DFT results

Calculations on tetragonal LuCu2Si2 (I4/mmm) with GGA-PBE yield a mean atomic volume of 15.4 Å^3/atom.
With rev-vdW-DF2, we obtain for orthorhombic lanthanum tritelluride (Cmcm) a mean atomic volume of 32.1 Å^3/atom.
With r²SCAN, we obtain for LiSrAl4O6N (P31c) a mean atomic volume of 11.7 Å^3/atom.
Calculations on Li2PtSi3 (P63/mmc) with BEEF-vdW yield a mean atomic volume of 14.6 Å^3/atom.